Calculated properties

SevenNet-0 (machine-learned potential) gives Cs2NaNbOH5 (space group I4mm) a lowest optical phonon at the zone centre (negative if imaginary) of 44.33 cm⁻¹.

PET-OMat-S (machine-learned potential) gives Zr2Rh4NiPd (space group Cmmm) a lowest optical phonon at the zone centre (negative if imaginary) of 111.9 cm⁻¹.

MACE-MPA-0 (machine-learned potential) predicts that Co8Pt (space group I4/mmm) has a lowest optical phonon at the zone centre (negative if imaginary) of 119.2 cm⁻¹.

DFT-PBEsol predicts that Ti6CrMn5 (space group Cmmm) has a lowest optical phonon at the zone centre (negative if imaginary) of 150.0 cm⁻¹.

SevenNet-0 (machine-learned potential) predicts that BaSrSbCl (space group R3m) has a lowest optical phonon at the zone centre (negative if imaginary) of 49.49 cm⁻¹.

MACE-MPA-0 (machine-learned potential) gives Ti4CoHg (space group P4/mmm) a lowest optical phonon at the zone centre (negative if imaginary) of 60.57 cm⁻¹.

MACE-MPA-0 (machine-learned potential) gives ordered Mg0.25Cd0.25Zn0.5O (space group I-42m) a lowest optical phonon at the zone centre (negative if imaginary) of 104.8 cm⁻¹.

SevenNet-0 (machine-learned potential) gives YGaH6 (space group Fm-3m) a lowest optical phonon at the zone centre (negative if imaginary) of -257.2 cm⁻¹.

SevenNet-0 (machine-learned potential) gives Cd4ZnS4Se (space group R3m) a lowest optical phonon at the zone centre (negative if imaginary) of 24.36 cm⁻¹.

DFT-HSE06 gives Sc3Ir2Ag3 (space group P-62m) a lowest optical phonon at the zone centre (negative if imaginary) of 68.06 cm⁻¹.

DFT-PBEsol gives ordered Hf0.25Zr0.5Ti0.25O2 (space group C222) (+3% (010) biaxial strain) a lowest optical phonon at the zone centre (negative if imaginary) of 78.03 cm⁻¹, a mean electronic relative permittivity of 4.933 and a long-wavelength refractive index (mean over directions) of 2.221.

DFT-PBEsol predicts that In2GaPBi2 (space group I-4m2) has a lowest optical phonon at the zone centre (negative if imaginary) of 26.44 cm⁻¹.

MACE-MPA-0 (machine-learned potential) gives Hf4MoN3 (space group P63/mmc) a lowest optical phonon at the zone centre (negative if imaginary) of 26.54 cm⁻¹.

DFT (LDA) predicts that Cs3Au2I (space group P4/mmm) has a lowest optical phonon at the zone centre (negative if imaginary) of 31.59 cm⁻¹.

DFT-PBEsol predicts that Zr6RuGa2 (space group P-62m) has a lowest optical phonon at the zone centre (negative if imaginary) of 100.6 cm⁻¹.

MACE-MPA-0 (machine-learned potential) predicts that MnFe14Al (space group Cmmm) has a lowest optical phonon at the zone centre (negative if imaginary) of 105.9 cm⁻¹.

DFT-PBEsol predicts that NaPb3Ta2O9 (space group P-3m1) has a lowest optical phonon at the zone centre (negative if imaginary) of -150.1 cm⁻¹.

MACE-MPA-0 (machine-learned potential) gives Sc6CN2 (space group C2/m) a lowest optical phonon at the zone centre (negative if imaginary) of 156.1 cm⁻¹.

DFT-PBEsol predicts that Sc4AgNi2Zn (space group R-3m) has a lowest optical phonon at the zone centre (negative if imaginary) of 65.41 cm⁻¹.

PET-OMat-S (machine-learned potential) gives Fe4Pt3Mn (space group C2/m) a lowest optical phonon at the zone centre (negative if imaginary) of 85.59 cm⁻¹.

DFT (LDA) gives NaTaO2 (space group P63/mmc) a lowest optical phonon at the zone centre (negative if imaginary) of 61.58 cm⁻¹.

Stillinger-Weber (force field) predicts that ordered Cd0.5Hg0.5Se0.25Te0.75 (space group P3m1) has a lowest optical phonon at the zone centre (negative if imaginary) of 31.44 cm⁻¹.

SevenNet-0+D3(BJ) (machine-learned potential) gives Mg2InSbO6 (space group R3) a lowest optical phonon at the zone centre (negative if imaginary) of 157.0 cm⁻¹.

PET-OMat-S (machine-learned potential) predicts that NbWCoAl6 (space group P2) has a lowest optical phonon at the zone centre (negative if imaginary) of -82.98 cm⁻¹.

PET-OMat-S (machine-learned potential) predicts that Cs2NaFeI6 (space group P-3m1) has a lowest optical phonon at the zone centre (negative if imaginary) of 19.45 cm⁻¹.

MACE-MPA-0 (machine-learned potential) predicts that TiSi3NbC5 (space group P3m1) has a lowest optical phonon at the zone centre (negative if imaginary) of 67.36 cm⁻¹.

PET-OMat-S (machine-learned potential) predicts that TaNbGe (space group P-62m) has a lowest optical phonon at the zone centre (negative if imaginary) of -46.11 cm⁻¹.

SevenNet-l3i5 (machine-learned potential) predicts that Pd5CuP (space group P4/mmm) has a lowest optical phonon at the zone centre (negative if imaginary) of 73.19 cm⁻¹.

DFT-PBEsol gives HgCd2SSe2 (space group Imm2) a lowest optical phonon at the zone centre (negative if imaginary) of 28.10 cm⁻¹.

DFT (LDA) gives VFeCoNi (space group Pmmm) a lowest optical phonon at the zone centre (negative if imaginary) of 197.8 cm⁻¹.

MACE-MPA-0 (machine-learned potential) predicts that BaAl2NbO6 (space group I-42m) has a lowest optical phonon at the zone centre (negative if imaginary) of -285.3 cm⁻¹.

MACE-MPA-0 (machine-learned potential) predicts that Cr5Ni3 (space group Cmmm) has a lowest optical phonon at the zone centre (negative if imaginary) of 96.94 cm⁻¹.